We ran r2SCAN+rVV10//rev-vdW-DF2 on CH2CHC(a) → CHCHC(a) + H(a) on the Ru(10-15) facet (remark: the same calculation in rev-vdW-DF2 missed its lab check) and found that its intrinsic activation energy of the surface step, from the adsorbed reactant is 0.35 eV.

When the reaction cyclo[CH2CH2CHCHCH]* → CpH* + H* on Mo(321) is calculated with r2SCAN+rVV10//rev-vdW-DF2 (remark: the same calculation in rev-vdW-DF2 missed its lab check), the intrinsic activation energy of the surface step, from the adsorbed reactant is 0.35 eV.

When the reaction Ti(N(CH3)2)2(Cp)* → Ti(N(CH3)2)(Cp)* + N(CH3)2* on Al-terminated γ-TiAl(110) is calculated with r2SCAN+rVV10//rev-vdW-DF2 (remark: the same calculation in rev-vdW-DF2 missed its lab check; the energy of spin polarization is rev-vdW-DF2's; the program warned about an electronic state; the slab's lower magnetic state isn't used), the intrinsic activation energy of the surface step, from the adsorbed reactant is 0.71 eV.

When the bond-breaking step that turns adsorbed CH3CH into adsorbed CH2CH plus hydrogen adatom on N/Ti-terminated TiN(100) is calculated with RPBE//rev-vdW-DF2, the intrinsic activation energy of the surface step, from the adsorbed reactant is 1.16 eV.

We ran rev-vdW-DF2 on AlCl2(a) → AlCl(a) + Cl(a) on the Rh(111) facet (remark: this method missed its lab check) and found that its intrinsic activation energy of the surface step, from the adsorbed reactant is 0.17 eV.

We ran optB88-vdW//rev-vdW-DF2 on the surface reaction Ir(CH2CHCH2)(CO)3* → Ir(CH2CCH2)(CO)3* + H* on the Si-terminated IrSi(011) surface (axes b < a < c) (remark: the same calculation in rev-vdW-DF2 missed its lab check) and found that its intrinsic activation energy of the surface step, from the adsorbed reactant is 1.46 eV and its transition-state energy referenced to the vapor-phase reactant is -1.36 eV.

We ran r2SCAN+rVV10//rev-vdW-DF2 on dissociation of adsorbed CH3C(CH2)(CH3)N into CH3C(CH2)CH3* and N* on Si-terminated t-MoSi2(112) (tetragonal) (remark: the same calculation in rev-vdW-DF2 missed its lab check; the surface itself rearranges) and found that its intrinsic activation energy of the surface step, from the adsorbed reactant is 0.87 eV.

We ran rev-vdW-DF2 on the reaction SiF2N(CH3)2* → SiFN(CH3)2* + F* on Si-terminated C49-TiSi2(021) (axes a < c < b) (remark: this method missed its lab check) and found that its intrinsic activation energy of the surface step, from the adsorbed reactant is 0.53 eV.

We ran optB88-vdW//rev-vdW-DF2 on CHCHCC(C)O(a) → CCHCC(C)O(a) + H(a) on the Ir(211) facet (remark: the same calculation in rev-vdW-DF2 missed its lab check) and found that its intrinsic activation energy of the surface step, from the adsorbed reactant is 0.93 eV.

When the reaction AlH2(Me-amd)* → AlH2* + Me-amd* on Al/Ir-terminated IrAl(110) (Me-amd: N,N'-dimethylacetamidinate) is calculated with r2SCAN+rVV10//rev-vdW-DF2 (remark: the same calculation in rev-vdW-DF2 missed its lab check; a bond is so stretched that an adsorbate may be little more than its pieces; the barrier may be far too high, as the path may not begin at the reactant's lowest pose; DFT didn't follow the whole path), the intrinsic activation energy of the surface step, from the adsorbed reactant is 2.01 eV.

When the reaction SiH2I* → SiHI* + H* on Si-terminated Mo3Si(110) is calculated with RPBE//rev-vdW-DF2, the intrinsic activation energy of the surface step, from the adsorbed reactant is 0.29 eV.

We ran rev-vdW-DF2 on the reaction Ta(N(CH3)2)4(NH2)* → Ta(N(CH3)2)4(NH)* + H* on N-terminated ε-TaN(10-11) (remark: this method missed its lab check) and found that its intrinsic activation energy of the surface step, from the adsorbed reactant is 0.64 eV.